DFT results

We ran r²SCAN on an In atom (neighbours O at 2.11, 2.13, 2.13, 2.28, 2.32 and 2.38 Å; nearest metal Ga at 3.06 Å; 5.18 Å from the defect) at an O vacancy (charge +1; the missing O was bonded to 1 In, 1 Ga and 1 Zn; nearest metals Ga at 1.8 Å, Zn at 1.9 Å, In at 2.4 Å, Zn at 3.3 Å and Zn at 3.4 Å) in amorphous InGaZnO_x (In/Ga/Zn molar ratio 2/1/2) (remark: a learned potential made the glass; this form is never the stable one in HSE06) and found that its l = 0 component of the spin population in the atom's PAW augmentation sphere is 0.001 electrons, its p component of the local spin magnetization in the PAW sphere is 0.001 electrons and its spin-up minus spin-down d occupation in the atom's PAW sphere is 0.000 electrons.
When Mg-site B in MgO (charge 0, spin 1/2, about C3v symmetry, nucleus: B with 3 O at 1.53 Å and 3 Mg at 2.53 Å, part of the defect and with the most spin) is calculated with HSE06 (remark: in a test radical the isotropic part was over 25% off the all-electron value), the smallest-magnitude principal value of the ¹¹B hyperfine tensor is 633 MHz, the middle ¹¹B hyperfine tensor eigenvalue (ordered by magnitude) is 633 MHz, the principal ¹¹B hyperfine coupling constant with the largest absolute value is 747 MHz and the core-polarization contribution to the ¹¹B isotropic hyperfine coupling constant is -35.0 MHz.
We ran RPBE on r2SCAN+rVV10 geometries on one Rh atom on defect-free freestanding single-layer 1T-PtSe2 (remark: not checked against measurements; may not be converged; a trap on the path costs more to leave) and found that its ΔE‡ for passage through the sheet, relative to the landing site is 1.29 eV.
We ran r2SCAN-D4//PBE0-D3(BJ) on the gas-phase reaction Sb(NHtBu)3 → Sb(NH2)(NHtBu)2 + Me2C=CH2 (remark: not checked against measurements) and found that its single-step enthalpy barrier at 298 K is 258.0 kJ mol⁻¹.
We ran r²SCAN on Si on Ti's site at the top of the slip by 1/2[1-10] on (110) in TiN [Fm-3m] and found that its QTAIM charge of Si in the site adjacent to the fault plane is 3.08 e, its nearest-neighbour distance of Si at the site closest to the fault plane is 1.78 Å, its Bader charge of Si far from the fault is 3.06 e, its shortest interatomic distance to Si at a site far from the fault is 1.945 Å and its defect relaxation volume away from the fault, in the bulk-like region is -2.9 Å^3.
When interstitial C in zinc-blende SiGe [F-43m] (an ordered alloy, net spin 0 μB at charge 0 and 1 μB at charge -1) is calculated with HSE06 (remark: such values missed their lab check), the structural relaxation energy of the q = 0 state from the atomic positions of the q = -1 state is 0.16 eV, the SHR in charge state 0, from the geometry of charge state -1 is 10, the ħΩ (charge 0, 0/-1 configuration coordinate) is 15 meV, the structural relaxation energy of the q = -1 state from the atomic positions of the q = 0 state is 0.06 eV, the SHR in charge state -1, from the geometry of charge state 0 is 5.2 and the ħΩ (charge -1, 0/-1 configuration coordinate) is 12 meV.
We ran transition-state theory on r2SCAN+rVV10 on the reaction OH* + EtOH → OEt* + H2O (EtOH = ethanol) on amorphous Ta2O5 with 4.7 OH/nm² (lateral cell area 1.27 nm², under 10 Pa of gas) (remark: not checked against measurements; one patch of a glass that a learned potential made; the slab has a lower form) and found that its Ea,des of the gaseous product at 250 °C (Arrhenius) is 0.52 eV, its log10 of the attempt frequency for desorption of the volatile product in s⁻¹ at 250 °C is 15.7 and its decadic logarithm of the rate constant for release of the gaseous product from the surface in s⁻¹ at 250 °C is 10.7.
When an O atom (bonded to 1 In and 2 Zn; to 2 In and 2 Zn without the defect; 3.13 Å from the defect) at an O vacancy holding two H (charge 0; as two H on metals; the missing O was bonded to 1 In, 1 Ga and 1 Zn; nearest metals Ga at 1.7 Å, Zn at 1.8 Å, In at 2.7 Å, Zn at 2.8 Å and In at 3.5 Å) in reduced-density amorphous InGaZnO4 (ρ = 5.24 g cm⁻³) is calculated with r²SCAN (remark: not checked against measurements; a learned potential made the glass; with the core hole its sign may differ), the O 1s binding energy shift without final-state effects, relative to the O average in the defect-free film is -0.40 eV and the O 1s BE shift (initial state only, same atom, defective minus pristine) is -0.07 eV.